Simulation summary

With r2SCAN, we obtain for YFe2GeSi (space group I4mm) a formation energy of -0.53 eV atom⁻¹.
Calculations on orthorhombic Cr2Si5O12 (space group F222) with r2SCAN+U yield a formation energy of -2.80 eV atom⁻¹.
Calculations on monoclinic YSbO4 (space group P2/c) with r2SCAN yield a formation energy of -2.60 eV atom⁻¹.
Calculations on Ba3Re2O7 (space group Cmcm) with HSE06 yield a formation energy of -2.21 eV atom⁻¹.